When beryllium diffusing by the vacancy mechanism in ruthenium monosilicide in Pm-3m, no. 221 (occupying the Si lattice site, associated with a missing Si atom) is calculated with PBEsol on r2SCAN geometries (remark: not checked against measurements; activation energies built on it missed their lab check), the migration energy for three-dimensional diffusion is 2.09 eV and the highest saddle-point energy for solute jumps, relative to the most stable solute–vacancy pair is 1.40 eV. When diffusion of the pair of substitutional Cl and a vacancy on Ti sites in bulk C54 TiSi2 is calculated with GGA-PBEsol (remark: not checked against measurements; the defect's lowest form includes an antisite, and might come apart; a path might leave an antisite behind), the activation barrier for migration is 3.90 eV. We ran RPBE on diffusion of the pair of substitutional Sn and a vacancy on Si sites along the (211) twin boundary in C11b WSi2 (remark: not checked against measurements) and found that its migration activation energy Ea,m parallel to [1-20] is 2.23 eV, its migration activation energy Ea,m parallel to [21-5] is 2.23 eV and its migration barrier along the easiest direction, referenced to bulk is 1.36 eV. We ran r²SCAN on diffusion of the O self-interstitial along the (111) twin boundary in monoclinic HfO2 (defect charge state -2) (remark: this method missed its lab check; no finite-size charge correction; the two grains differ in potential) and found that its migration activation energy Ea,m parallel to [1-10] is 1.74 eV, its in-plane migration barrier perpendicular to [1-10] is 1.90 eV and its migration barrier along the easiest direction, referenced to bulk is 1.51 eV. When zinc diffusing by the vacancy mechanism in AlCTa2 in P63/mmc, no. 194 (occupying the Al lattice site, associated with a missing Al atom) is calculated with r²SCAN (remark: not checked against measurements; activation energies built on it missed their lab check), the activation energy for migration within the (001) plane is 0.66 eV and the highest saddle-point energy for solute jumps, relative to the most stable solute–vacancy pair is 0.53 eV. We ran r²SCAN on tin diffusing by the vacancy mechanism in niobium trialuminide in I4/mmm, no. 139 (occupying the Al lattice site, associated with a missing Al atom) (remark: not checked against measurements; activation energies built on it missed their lab check) and found that its activation energy for migration within the (001) plane is 1.14 eV, its upper limit on the migration energy for diffusion in all three dimensions is 1.79 eV and its highest saddle-point energy for solute jumps, relative to the most stable solute–vacancy pair is 1.01 eV. We ran PBEsol on r2SCAN geometries on Mg migration by the vacancy mechanism in AuAl2 in Fm-3m (on Al's site, paired with a vacancy of Al) (remark: not checked against measurements; activation energies built on it missed their lab check) and found that its migration energy for three-dimensional diffusion is 1.04 eV and its highest saddle-point energy for solute jumps, relative to the most stable solute–vacancy pair is 0.63 eV. When Os_i migration in niobium disilicide in P6222, no. 180 is calculated with RPBE on r2SCAN geometries (remark: not checked against measurements), the energy barrier for migration parallel to [001] is 1.75 eV, the migration energy for three-dimensional diffusion is 1.88 eV and the transition-state solution energy of Os, highest saddle, vs. elemental bulk Os is 4.71 eV. When Os_i migration in CNTi2 in I41/amd, no. 141 (ordered alloy) is calculated with RPBE on r2SCAN geometries (remark: not checked against measurements), the energy barrier for migration parallel to [100] is 0.91 eV, the migration energy for three-dimensional diffusion is 1.29 eV and the transition-state solution energy of Os, highest saddle, vs. elemental bulk Os is 10.33 eV. We ran optB86b-vdW on r2SCAN geometries on cobalt diffusing by the vacancy mechanism in zirconium carbide in Fm-3m, no. 225 (occupying the Zr lattice site, associated with a missing Zr atom) (remark: not checked against measurements; a lower path may be missing; activation energies built on it missed their lab check) and found that its migration energy for three-dimensional diffusion is 4.26 eV and its highest saddle-point energy for solute jumps, relative to the most stable solute–vacancy pair is 4.24 eV. We ran r²SCAN on diffusion of the pair of substitutional Ti and a vacancy on Ni sites along the Σ7 (321)[-111] symmetric tilt grain boundary in CsCl-type NiAl (remark: not checked against measurements) and found that its migration activation energy Ea,m parallel to [-111] is 2.59 eV, its migration activation energy Ea,m parallel to [1-45] is 2.99 eV, its migration barrier along the easiest direction, referenced to bulk is -0.28 eV and its migration barrier in the easiest direction minus the bulk's, plus the segregation energy is -1.49 eV. We ran RPBE on r2SCAN geometries on niobium diffusing by the vacancy mechanism in copper dialuminide in I4/mcm, no. 140 (occupying the Al lattice site, associated with a missing Al atom) (remark: not checked against measurements; activation energies built on it missed their lab check) and found that its activation energy for migration within the (110) plane is 1.51 eV, its upper limit on the migration energy for diffusion in all three dimensions is 2.80 eV and its highest saddle-point energy for solute jumps, relative to the most stable solute–vacancy pair is 1.47 eV. We ran r²SCAN on Pd migration by the vacancy mechanism in ZrB2 in P6/mmm (on Zr's site, paired with a vacancy of Zr) (remark: not checked against measurements; activation energies built on it missed their lab check) and found that its activation energy for migration within the (001) plane is 4.35 eV, its upper limit on the migration energy for diffusion in all three dimensions is 7.88 eV and its highest saddle-point energy for solute jumps, relative to the most stable solute–vacancy pair is 1.08 eV. We ran PBEsol on r2SCAN geometries on palladium diffusing by the vacancy mechanism in N2TaTi in I41/amd, no. 141 (ordered compound, not a random alloy, X_N–V_N pair (X = migrating atom)) (remark: not checked against measurements; activation energies built on it missed their lab check) and found that its energy barrier for migration parallel to [010] is 2.98 eV, its upper limit on the migration energy for diffusion in all three dimensions is 3.05 eV and its highest saddle-point energy for solute jumps, relative to the most stable solute–vacancy pair is 1.78 eV. When Cl_i migration in hexagonal germanium dioxide (path: the lowest for long-range travel along one line, charge -1) is calculated with r²SCAN (remark: not checked against measurements), the migration energy ΔEm is 0.15 eV. We ran RPBE on r2SCAN geometries on Sb migration by the vacancy mechanism in TaN in P-6m2 (on N's site, paired with a vacancy of N) (remark: not checked against measurements; a structure wasn't relaxed in its final electronic state; activation energies built on it missed their lab check) and found that its activation energy for migration within the (001) plane is 4.25 eV, its upper limit on the migration energy for diffusion in all three dimensions is 6.26 eV and its highest saddle-point energy for solute jumps, relative to the most stable solute–vacancy pair is 4.25 eV.